Computed values

Ga2CuAgO4 (space group P-6m2, #187) by MACE-MPA-0 (machine-learned potential) => formation energy -1.42 eV per atom
Nb4Mo2C3 (space group P3m1) by PBEsol => formation energy -0.44 eV per atom
Sc2TlSe (space group R3m, #160) by PET-MAD-S 1.6 (machine-learned potential) => formation energy -1.08 eV per atom
KLiPb2S3 (space group Cm) by PET-MAD-S 1.6 (machine-learned potential) => formation energy -0.97 eV per atom